Substitutional phosphorus on the selenium site adjacent to a selenium vacancy in 2H-WSe₂ (2H polytype, at the measured lattice, charge -1, atom: W with 1 P at 2.42 Å and 4 Se at 2.51 to 2.53 Å, 2.4 Å from the defect) was studied in r²SCAN ΔSCF (remark: such values missed their lab check, which had only other elements), where its core-level W 4f binding-energy shift (relative to the perfect crystal) equals -0.57 eV, its initial-state part of the W 4f shift (relative to the perfect crystal) equals -0.56 eV and its final-state (screening) part of the W 4f shift (relative to the perfect crystal) equals -0.01 eV.